{"compound": "AlGa₂La", "space_group": "Ama2", "method": "r2SCAN", "minimum gallium–aluminum bond distance d_min [Å]": 2.71, "minimum lanthanum–gallium bond distance d_min [Å]": 3.19}
{"compound": "AmCe₂O₆", "space_group": "P-3m1", "method": "r2SCAN", "minimum americium–oxygen bond distance d_min [Å]": 2.33, "minimum cerium–oxygen bond distance d_min [Å]": 2.34}
{"compound": "Li₆Be₃B₄O₁₂", "space_group": "P-1", "method": "r2SCAN", "minimum boron–oxygen bond distance d_min [Å]": 1.37, "minimum beryllium–oxygen bond distance d_min [Å]": 1.61, "minimum lithium–oxygen bond distance d_min [Å]": 1.88}
{"compound": "Sr3Si2B6O16", "space_group": "P-1", "method": "r2SCAN", "minimum boron–oxygen bond distance d_min [Å]": 1.34, "minimum silicon–oxygen bond distance d_min [Å]": 1.62, "minimum strontium–oxygen bond distance d_min [Å]": 2.52}
{"compound": "NbSrO₂N", "space_group": "P4mm", "method": "r2SCAN", "minimum niobium–nitrogen bond distance d_min [Å]": 1.80, "minimum niobium–oxygen bond distance d_min [Å]": 2.02, "minimum strontium–oxygen bond distance d_min [Å]": 2.62}
{"compound": "CsHSO₄", "space_group": "P2₁/c", "method": "r2SCAN", "minimum hydrogen–oxygen bond distance d_min [Å]": 1.01, "minimum sulfur–oxygen bond distance d_min [Å]": 1.44, "minimum cesium–oxygen bond distance d_min [Å]": 3.13}
{"compound": "Ti3MoSn2", "space_group": "Cmmm", "method": "r2SCAN", "minimum titanium–tin bond distance d_min [Å]": 2.77, "minimum titanium–molybdenum bond distance d_min [Å]": 2.86}
{"compound": "Sr3MgIn", "space_group": "Cmcm", "method": "r2SCAN", "minimum strontium–indium bond distance d_min [Å]": 3.53, "minimum strontium–magnesium bond distance d_min [Å]": 3.54}
{"compound": "InTl₃At₄", "space_group": "I4/mmm", "method": "r2SCAN+rVV10", "minimum indium–astatine bond distance d_min [Å]": 3.50, "minimum thallium–astatine bond distance d_min [Å]": 3.52}
{"compound": "MgRhPdGa", "space_group": "F-43m", "method": "r2SCAN", "minimum magnesium–palladium bond distance d_min [Å]": 2.65, "minimum rhodium–gallium bond distance d_min [Å]": 2.65}
{"compound": "SnGaPd₆Sr₂", "space_group": "C2/m", "method": "r2SCAN", "minimum palladium–gallium bond distance d_min [Å]": 2.51, "minimum palladium–tin bond distance d_min [Å]": 2.62, "minimum strontium–palladium bond distance d_min [Å]": 3.22}
{"compound": "Al₇Zn₃Ag₂", "space_group": "P2/m", "method": "r2SCAN", "minimum silver–zinc bond distance d_min [Å]": 2.68, "minimum silver–aluminum bond distance d_min [Å]": 2.70, "minimum zinc–aluminum bond distance d_min [Å]": 2.72}
{"compound": "La2RhSn2", "space_group": "C2/m", "method": "r2SCAN", "minimum rhodium–tin bond distance d_min [Å]": 2.70, "minimum lanthanum–rhodium bond distance d_min [Å]": 3.00}
{"compound": "Zr2Si", "space_group": "I4/mmm", "method": "r2SCAN", "minimum zirconium–silicon bond distance d_min [Å]": 2.77, "distance between nearest zirconium atoms [Å]": 2.77}
{"compound": "Ce2H2IBr3", "space_group": "P3m1", "method": "r2SCAN+rVV10", "minimum cerium–hydrogen bond distance d_min [Å]": 2.35, "minimum cerium–bromine bond distance d_min [Å]": 3.03, "minimum hydrogen–iodine bond distance d_min [Å]": 3.20}
{"compound": "Ga₆Mn₂Hf₃", "space_group": "Pmmn", "method": "r2SCAN", "minimum manganese–gallium bond distance d_min [Å]": 2.54, "distance between nearest gallium atoms [Å]": 2.58, "minimum hafnium–gallium bond distance d_min [Å]": 2.73}